{"formula": "tetragonal MgGaAl", "sg": "I4mm", "xc": "PBEsol", "elastic Debye temperature [K]": 255.1}
{"formula": "monoclinic ordered Rb0.5K0.5BiF4", "sg": "C2/m", "xc": "PBEsol", "elastic Debye temperature [K]": 258.5}
{"formula": "trigonal InAl2PAs2", "sg": "P3m1", "xc": "PBEsol", "elastic Debye temperature [K]": 341.3}
{"formula": "monoclinic Sr2Hf3O8", "sg": "C2/m", "xc": "SevenNet-l3i5 (machine-learned potential)", "elastic Debye temperature [K]": 349.0}
{"formula": "tetragonal MgNi2Al", "sg": "P4/mmm", "xc": "AM05", "elastic Debye temperature [K]": 454.2}
{"formula": "tetragonal Y2CuAl", "sg": "P4/mmm", "xc": "HSE12s", "elastic Debye temperature [K]": 338.0}
{"formula": "orthorhombic Ag2SiSe3", "sg": "Cmc2_1", "xc": "PET-OMat-S (machine-learned potential)", "elastic Debye temperature [K]": 185.0}
{"formula": "tetragonal BeAg2Br4", "sg": "I-42m", "xc": "GFN1-xTB (tight binding)", "elastic Debye temperature [K]": 107.2}
{"formula": "Zn4Se3Te", "sg": "Cm", "xc": "PET-MAD-S 1.6 (machine-learned potential)", "elastic Debye temperature [K]": 258.8}
{"formula": "NbIn2", "sg": "P4/mmm", "xc": "PBEsol", "elastic Debye temperature [K]": 230.0}
{"formula": "CuAl2AsTe2", "sg": "I-4m2", "xc": "LDA", "elastic Debye temperature [K]": 280.3}
{"formula": "orthorhombic ordered Hg0.75Zn0.25S0.25Te0.75", "sg": "Amm2", "xc": "PET-OMat-S (machine-learned potential)", "elastic Debye temperature [K]": 149.3}